Computed values

[HSE06] Sc2Sr2O5 (010) in C2/m, monoclinic, 6.2 Å thick film: IP = 5.00 eV